orthorhombic iron nickel oxide Fe₃Ni₃O₈ in Imm2, [001] axis strained uniaxially by -1.6% | DFT (PBEsol) (remark: doubtful) | magnetization M: 0.4 μB/atom
tetragonal Pt-Ni-Co-Al compound PtNi₂CoAl₂ in P4mm | DFT (PBE) | magnetization M: 0.2 μB/atom
rhombohedral manganese zirconium titanium oxide Mn₂ZrTiO₆ in R3, under biaxial strain of +3.6% in the (0001) plane, other dimensions fixed | mBJ (remark: not the ground state) | magnetization M: 1.0 μB/atom
tetragonal sodium manganese titanium fluoride Na₂MnTiF₈ in I-4 | DFT (r2SCAN) | magnetization M: 0.4 μB/atom
tetragonal Ce-Rh-Hg-In compound CeRhHg₂In₃ in P-4m2 | DFT (PBE) | magnetization M: 0.1 μB/atom
monoclinic niobium titanium vanadium sulfide NbTi₂VS₈ in P2/m | DFT (LDA) | magnetization M: 0.1 μB/atom
tetragonal LiNiO₂ (lithium nickelate) in P4/mmm, +1.5% (110) biaxial strain | DFT (r2SCAN) | magnetization M: 0.4 μB/atom
B2 iron monoaluminide, under 2.5 GPa | DFT (LDA) | magnetization M: 0.3 μB/atom